[PBE] NbWTe2S2, sheet (remark: doubtful: it includes the strain energy of another functional's geometry): energy of mixing from NbWS4 and NbWTe4 as such sheets = -4.352 meV/atom
[PBEsol] NbWTeS3, sheet: energy of mixing from NbWS4 and NbWTe4 as such sheets = 12.67 meV/atom